near-interfacial V_O in an amorphous Al2O3/InGaZn4O7 bilayer, both layers amorphous, 3.7 Å into the amorphous InGaZn4O7 from interface 1, at a site bonded to 1 In + 3 Zn
functional: r2SCAN
remark: one site in one model; shallow levels aren't counted; a lower structure may be missing
stable charge with the Fermi level at the VBM of amorphous InGaZn4O7: 2 e
stable charge with the Fermi level at the CBM of amorphous InGaZn4O7: 0.00 e

near-interface Zn vacancy in an a-HfO2/a-InGaZn4O7 stack, 2.2 Å into the amorphous InGaZn4O7 from interface 1
functional: TASK
remark: one site in one model; shallow levels aren't counted; the defect moves or rebonds away from this site; includes a wider rearrangement of the stack
stable charge with the Fermi level at the VBM of amorphous InGaZn4O7: 1 e
stable charge with the Fermi level at the CBM of amorphous InGaZn4O7: -2 e